First-principles data

## CaFe₂B₆ (No. 71)
DFT-r2SCAN results
DOS(EF): 0.17 per eV per atom

## Mg₂Ga₆Ge (No. 71)
DFT-r2SCAN results
bulk resistivity times mean free path along the axis where the product is largest: 9.64 ×10⁻¹⁶ Ω m²

## Y₆As₂PS₃ (No. 12)
DFT-r2SCAN results
DOS(EF): 0.32 per eV per atom

## HfTa₃V₈ (No. 156)
DFT-r2SCAN results
C_abs/V of a small sphere in water (400–700 nm): 9.4 μm²/μm³
C_abs/V of a small sphere in water (700–1350 nm): 3.4 μm²/μm³

## U₂Tc₃Si₅ (No. 128)
DFT-r2SCAN results
Bader volume averaged over U sites: 20.0 Å3
Bader volume averaged over Tc sites: 16.8 Å3
Bader volume averaged over Si sites: 14.8 Å3

## ordered Cd₀.₅Zn₀.₅Se (No. 8)
r²SCAN+rVV10 results
C11: 98.9 GPa
C12: 36.6 GPa
C13: 45.8 GPa
C22: 91.9 GPa
C23: 48.8 GPa
C33: 90.0 GPa

## YScWO6 (P-31c)
DFT-HSE06 results
computed min. direct gap: 4.84 eV
computed band gap including spin-orbit coupling: 4.72 eV
computed Eg^dir (with SOC): 4.72 eV

## BaCuF₆ (No. 166)
DFT-r2SCAN results
interband contribution to ε2 at 0.5 eV: 0.05
interband contribution to ε2 at 0.75 eV: 0.06
interband contribution to ε2 at 1 eV: 0.50
interband contribution to ε2 at 1.25 eV: 0.83
interband contribution to ε2 at 1.5 eV: 1.2
interband contribution to ε2 at 2 eV: 1.6

## C₈H₇Br₂NO (No. 14)
r²SCAN + SOC results
magnitude of the valence-band spin splitting: 0.00 meV
linear spin-splitting coefficient for holes: 0.00 eV Å
conduction-band spin splitting Δc: 0.00 meV
spin-splitting strength α in the conduction band: 0.00 eV Å

## Y₄SbAs₂Te (No. 10)
r²SCAN+rVV10 results
remark: metallic, and in good metals electrons carry most of the heat
B/G: 1.52
speed of longitudinal sound waves: 4.92 km/s
transverse acoustic velocity: 2.91 km/s
average speed of sound: 3.22 km/s
Debye temp.: 321 K
κph,min: 0.67 W/(m K)

## C₇H₁₁N₃O₃ (No. 2)
r²SCAN + SOC results
magnitude of the valence-band spin splitting: 0.00 meV
linear spin-splitting coefficient for holes: 0.00 eV Å
conduction-band spin splitting Δc: 0.00 meV
spin-splitting strength α in the conduction band: 0.00 eV Å

## Sc6Ga2Al (P-62m)
DFT-r2SCAN results
real part of the relative permittivity at 633 nm: -2.4
imaginary permittivity ε″ at 633 nm: 17

## Pu₃F₈ (No. 221)
r²SCAN+U results
ΔHf: -4.01 eV atom⁻¹

## Hg₂MnTe₃ (No. 156)
r²SCAN+rVV10 results
electron DOS effective mass: 0.049 m_e
conduction band effective density of states Nc at 300 K: 2.7e+17 cm⁻³
splitting between the lowest CB and the next like-spin CB: 0.96 eV
mh: 0.52 m_e
mdh*: 0.86 m_e
valence-band effective DOS at 300 K: 2e+19 cm⁻³

## Pd₆Pt₅Sn (No. 65)
DFT-r2SCAN results
reflectance at 450 nm: 63 %
reflectance at 550 nm: 68 %
reflectance at 633 nm: 71 %
reflectance at 650 nm: 72 %

## Y₂CuGa (No. 123)
DFT-r2SCAN results
plasma frequency ωp: 4.20 eV
Fermi velocity vF (rms): 4.62 ×10⁵ m/s
bulk resistivity × electron mean free path: 13.6 ×10⁻¹⁶ Ω m²
lowest plasma frequency ωp: 4.14 eV
Drude plasma energy (maximum over directions): 4.31 eV
resistivity–mean free path product along the best axis: 13.1 ×10⁻¹⁶ Ω m²

## Ta3Fe4Ga (R-3m)
DFT-r2SCAN results
volume per atom: 13.8 Å³/atom

## Na₂Cd₂PoO₆ (No. 12)
DFT-r2SCAN results
Cd 4d orbital occupancy per atom: 9.9
mean energy of the filled cadmium 4d states measured from the valence band edge: -6.44 eV
Po 6p orbital occupancy per atom: 1.4
mean energy of the filled polonium 6p states measured from the valence band edge: -4.34 eV
O 2p orbital occupancy per atom: 5.1
mean energy of the filled oxygen 2p states measured from the valence band edge: -2.00 eV

## PdAu2Ga3 (Pmc21)
DFT-r2SCAN results
C44: 37.4 GPa
C55: 57.0 GPa
C66: 65.1 GPa

## ordered Mn₂In₂Se₂.₅S₂.₅ (No. 8)
r²SCAN+rVV10 results
bulk modulus B0: 40 GPa

## Sc₂HfCo₂ (No. 15)
DFT-r2SCAN results
shear modulus G: 31.0 GPa
modulus of elasticity: 84.6 GPa
Poisson's ratio ν: 0.36
density: 7.33 g/cm^3
bulk modulus B: 102 GPa
universal anisotropy: 0.76

## NaHg₆In (No. 65)
DFT-r2SCAN results
position of the reflectivity dip: 580 nm
reflectance at the dip minimum: 58 %

## Sr₃Ag₂Sn (No. 65)
DFT-r2SCAN results
C11: 64.0 GPa
C12: 13.6 GPa
C13: 22.9 GPa
C22: 59.4 GPa
C23: 22.3 GPa
C33: 52.9 GPa

## TaVO₅ (No. 14)
r²SCAN shifted to the HSE06 gap results
zero-frequency electronic refractive index: 2.04
optical permittivity ε_opt: 4.17
589 nm refractive index: 2.12
zero-frequency electronic birefringence Δn(0): 0.018
birefringence at a wavelength of 589 nm: 0.018
Abbe number: 17

## Fe2Mo2O7(SeO3)2·H2O (C2/c)
r²SCAN+U results
avg. Bader charge (Fe): 2.02 e
avg. Bader charge (Mo): 2.83 e
avg. Bader charge (H): 0.65 e
avg. Bader charge (Se): 2.13 e
avg. Bader charge (O): -1.09 e

## IrTe₇Br₇ (No. 2)
r²SCAN+rVV10 results
Br 4p orbital occupancy per atom: 5.3
mean energy of the filled bromine 4p states measured from the valence band edge: -2.21 eV

## LaCu₃P₂ (No. 12)
DFT-r2SCAN results
plasma frequency ωp: 1.36 eV
Fermi velocity vF (rms): 2.90 ×10⁵ m/s
bulk resistivity × electron mean free path: 81.9 ×10⁻¹⁶ Ω m²
lowest plasma frequency ωp: 1.08 eV
Drude plasma energy (maximum over directions): 1.51 eV
resistivity–mean free path product along the best axis: 64.1 ×10⁻¹⁶ Ω m²

## Ca₂BiInO₆ (No. 148)
r²SCAN shifted to the HSE06 gap results
zero-frequency electronic refractive index: 2.09
optical permittivity ε_opt: 4.37
589 nm refractive index: 2.21
zero-frequency electronic birefringence Δn(0): 0.011
birefringence at a wavelength of 589 nm: 0.038
optical absorption edge at 1 μm⁻¹ (direct transitions only): 2.71 eV

## Y3Ni3Zn (Cmcm)
DFT-r2SCAN results
DOS(EF): 0.59 per eV per atom

## C₈H₈B₂F₄ (No. 14)
r²SCAN+rVV10 shifted to the HSE06 gap results
refractive index n for 589 nm light polarised at 32° to the c axis: 1.66
b-axis refractive index at 589 nm: 1.77
n(589 nm) at 44° from the a axis: 1.84

## HfZn₅ (No. 65)
DFT-r2SCAN results
real part of the relative permittivity at 633 nm: -4.2
imaginary permittivity ε″ at 633 nm: 21

## AgAl₃(BO₃)₄ (No. 155)
DFT-r2SCAN results
saturation magnetic polarisation Js: 0.13 T
DOS spin polarization at EF: -98 %